First-principles data

Compound & Space group & Case & Theory & Result \\
\hline
Ag$_{12}$Zn$_{3}$Ga & P4/mmm & - & r²SCAN & L* 93; a* coordinate in CIELAB color space 0.00; CIELAB b* 4; C*$_{ab}$ 4 \\
SrY3Fe & Pm-3m & - & r²SCAN & L* 76; a* coordinate in CIELAB color space 6; CIELAB b* -4; C*$_{ab}$ 7 \\
La2Cu3Ge & Fmmm & - & r²SCAN & density of states at the Fermi energy 0.63 per eV per atom \\
Dion–Jacobson CsBa$_{2}$Nb$_{3}$O$_{10}$ & - & - & r²SCAN & V$_{zz}$ at the Cs nucleus 2.04 ×10²¹ V/m²; EFG asymmetry parameter η at the Cs site 0.00; Cs NQCC (absolute value) 0.169 MHz; position of the highest-frequency peak in the cesium NQR spectrum 0.036 MHz; V$_{zz}$ at the Ba nucleus 2.43 ×10²¹ V/m²; EFG asymmetry parameter η at the Ba site 0.00 \\
Zr2Rh3Cd & P-3m1 & - & r²SCAN & L* 73; a* coordinate in CIELAB color space 1; CIELAB b* 1; C*$_{ab}$ 2 \\
Ca7Ge3N2 & Cmmm & - & r²SCAN & calculated VBM–CBM gap 0.00 eV \\
Cu$_{2}$Ag$_{2}$AuZn$_{2}$ & C2/m & - & r²SCAN & G 33.6 GPa; E-modulus 92.4 GPa; lateral contraction ratio ν 0.38; density 10.8 g/cc; bulk modulus (K) 123 GPa; elastic anisotropy index Aᵁ 2.2 \\
Sc$_{2}$RhIr & P4/mmm & 193Ir Mössbauer spectroscopy & r²SCAN & chemical isomer shift of Ir relative to iridium metal 1.16 mm/s \\
MgPdPtCu & F-43m & - & r²SCAN & absorptive part of the interband relative permittivity at 0.5 eV 21; absorptive part of the interband relative permittivity at 0.75 eV 28; absorptive part of the interband relative permittivity at 1 eV 33; absorptive part of the interband relative permittivity at 1.25 eV 31; absorptive part of the interband relative permittivity at 1.5 eV 26; absorptive part of the interband relative permittivity at 2 eV 17 \\
Ni$_{15}$CuZn$_{4}$ & P4/mmm & - & r²SCAN & resistivity × MFP, worst axis 10.9 ×10⁻¹⁶ Ω m²; charge-current spin polarization P$_{j}$ 36 % \\
ordered CdTe$_{0.5}$S$_{0.5}$ & P-4m2 & - & r2SCAN+rVV10 & Pugh's ductility index (B/G) 3.62; longitudinal sound velocity v$_{L}$ 3.60 km s⁻¹; transverse acoustic velocity 1.62 km s⁻¹; average elastic wave velocity v$_{m}$ 1.82 km s⁻¹; T$_{Debye}$ 176 K; amorphous limit of the lattice thermal conductivity 0.40 W/(m K) \\
CrFe$_{3}$As$_{4}$ & Pm & - & r²SCAN & plasma frequency ω$_{p}$ 2.00 eV; RMS Fermi velocity 2.12 ×10⁵ m/s; electrical resistivity times electron MFP 28.4 ×10⁻¹⁶ Ω m²; minimum plasma frequency 1.60 eV; max. plasma freq. 2.43 eV; product of resistivity and electron mean free path along the most favourable axis 19.6 ×10⁻¹⁶ Ω m² \\
Rb3KAu2Bi2 & Pm & - & r2SCAN+rVV10 & occupation n_6s per Bi atom 1.8; bismuth 6s band centre (filled states only, valence band top at zero) -10.11 eV; occupation n_6p per Bi atom 4.3; bismuth 6p band centre (filled states only, valence band top at zero) -1.26 eV \\
C$_{12}$H$_{8}$MnN$_{2}$Se$_{3}$Sn & P-1 & - & r2SCAN+rVV10 & V$_{zz}$ at the Mn nucleus 3.93 ×10²¹ V/m²; EFG asymmetry parameter η at the Mn site 0.27; Mn NQCC (absolute value) 31.4 MHz; position of the highest-frequency peak in the manganese NQR spectrum 9.28 MHz; V$_{zz}$ at the Sn nucleus 7.82 ×10²¹ V/m²; EFG asymmetry parameter η at the Sn site 0.95 \\
HfPd3Al2 & P-3m1 & - & r²SCAN & L* 75; a* coordinate in CIELAB color space -1; CIELAB b* 11; C*$_{ab}$ 11 \\
PdInGa$_{5}$ & P4/mmm & - & r²SCAN & L* 94; a* coordinate in CIELAB color space 0.00; CIELAB b* 0.00; C*$_{ab}$ 0.00 \\